We ran r2SCAN and r2SCAN+rVV10 on MgCdTe2 (R3m, #160) and found that its highest infrared-active longitudinal optical mode frequency is 279 cm^-1.
When Ba7Sn(BO3)6 (R-3, #148) is calculated with DFT-r2SCAN, the highest infrared-active longitudinal optical mode frequency is 1345 cm^-1.
When Ca4HfN4 (P-1, #2) is calculated with DFT-r2SCAN, the highest infrared-active longitudinal optical mode frequency is 710 cm^-1.
We ran r2SCAN and HSE06 on Ca3CrN3 (Cmcm, #63) and found that its highest infrared-active longitudinal optical mode frequency is 870 cm^-1.
When Mn2Zr3Se8 (C2/m, #12) is calculated with r2SCAN+rVV10 and PBEsol+U, the highest infrared-active longitudinal optical mode frequency is 261 cm^-1.
We ran DFT-r2SCAN on AgAsO4 (C2/c, #15) and found that its highest infrared-active longitudinal optical mode frequency is 867 cm^-1.
When Ba3MoO6 (C2/m, #12) is calculated with DFT-r2SCAN, the highest infrared-active longitudinal optical mode frequency is 675 cm^-1.
We ran r2SCAN and r2SCAN+rVV10 on KPdPS4 (P4_2/mnm, #136) and found that its highest infrared-active longitudinal optical mode frequency is 605 cm^-1.
When SrIn2Se2S2 (Cccm, #66) is calculated with r2SCAN and r2SCAN+rVV10, the highest infrared-active longitudinal optical mode frequency is 332 cm^-1.
We ran r2SCAN+U and HSE06 on BaCo2(P2O7)2 (P-1) and found that its highest infrared-active longitudinal optical mode frequency is 1265 cm^-1.
When CoPtF6 (R-3, #148) is calculated with r2SCAN+U and HSE06, the highest infrared-active longitudinal optical mode frequency is 642 cm^-1.
We ran DFT-r2SCAN on GaVO4 (gallium vanadate) (I-4, #82) and found that its highest infrared-active longitudinal optical mode frequency is 1010 cm^-1.
When Sr2SiSe4 (Ama2, #40) is calculated with r2SCAN and r2SCAN+rVV10, the highest infrared-active longitudinal optical mode frequency is 435 cm^-1.
We ran r2SCAN+U and HSE06 on Fe5Si3O12 (Cc, #9) and found that its highest infrared-active longitudinal optical mode frequency is 1013 cm^-1.
We ran DFT-r2SCAN on Ba3Nb2O2(PO4)4 (P-1, #2) and found that its highest infrared-active longitudinal optical mode frequency is 1185 cm^-1.
When Zn3GaRhO6 (R3m) is calculated with DFT-r2SCAN, the highest infrared-active longitudinal optical mode frequency is 673 cm^-1.